HSE06+D3(BJ) run on W vacancy near the interface of amorphous HfO2 on monolayer WSe2, 3.2 Å into monolayer WSe2 from interface 2, site bonded to 6 Se (remark: one site in one model; the carrier is trapped on other atoms nearby; this method missed its lab check; includes rebonding) finished: vertical charge transition level (0 → -1, at the charge-0 geometry) above the valence band edge of monolayer WSe2 = 0.52 eV, structural relaxation energy after vertical charging, q = 0 to q = -1 = 0.25 eV, vertical charge transition level (-1 → 0, at the charge--1 geometry) above the valence band edge of monolayer WSe2 = 0.06 eV, structural relaxation energy after vertical charging, q = -1 to q = 0 = 0.21 eV, ΔQ (0/-1) = 6.5 amu^½ Å